{"formula": "(10-10)-oriented hexagonal intermetallic CaY2Cu6 surface", "sg": "P6/mmm, #191", "case": "thickness t = 12.5 Å", "xc": "HSE06", "remark": "doubtful: it includes the strain energy of another functional's geometry", "surface energy per unit area [J/m²]": 1.20}
{"formula": "Ti6CoS2", "sg": "P-62m", "case": "(10-10) surface, 17.3 Å film", "xc": "MACE-MPA-0 (machine-learned potential)", "surface energy per unit area [J/m²]": 1.27}
{"formula": "MgBeZn2O4", "sg": "I-42m", "case": "(100) surface, 11.0 Å film", "xc": "r2SCAN", "surface energy per unit area [J/m²]": 2.91}
{"formula": "(111)-oriented cubic scandium indium nitride Sc6In2N surface", "sg": "Fm-3m, #225", "case": "thickness t = 20.6 Å", "xc": "PBEsol", "surface energy per unit area [J/m²]": 1.36}
{"formula": "(010)-oriented monoclinic Eu2CN2Cl2 surface", "sg": "C2/m, #12", "case": "thickness t = 10.3 Å", "xc": "HSE12", "remark": "doubtful: it includes the strain energy of another functional's geometry", "surface energy per unit area [J/m²]": 0.42}
{"formula": "(11-20)-oriented rhombohedral intermetallic PtPd2Ni4 surface", "sg": "R3m, #160", "case": "thickness t = 4.0 Å", "xc": "MACE-MPA-0 (machine-learned potential)", "surface energy per unit area [J/m²]": 1.83}
{"formula": "Pt8Ge", "sg": "I4/mmm", "case": "(001) surface, 4.0 Å film", "xc": "r2SCAN", "surface energy per unit area [J/m²]": 1.84}
{"formula": "PbSnSTe", "sg": "P21/m", "case": "(110) surface, 11.0 Å film", "xc": "r2SCAN", "surface energy per unit area [J/m²]": 0.18}
{"formula": "BaCrO4", "sg": "Cmcm", "case": "(001) surface, 11.9 Å film", "xc": "r2SCAN", "surface energy per unit area [J/m²]": 0.26}
{"formula": "Hf8Al", "sg": "I4/mmm", "case": "(101) surface, 7.8 Å film", "xc": "r2SCAN", "surface energy per unit area [J/m²]": 2.15}
{"formula": "(11-20)-oriented rhombohedral potassium platinum fluoride KPtF6 surface", "sg": "R-3m, #166", "case": "thickness t = 11.4 Å", "xc": "PBEsol", "surface energy per unit area [J/m²]": 0.08}
{"formula": "(110)-oriented orthorhombic intermetallic Ag2Cu7 surface", "sg": "Immm, #71", "case": "thickness t = 4.2 Å", "xc": "r2SCAN+SOC", "remark": "doubtful: it includes the strain energy of another functional's geometry", "surface energy per unit area [J/m²]": 1.35}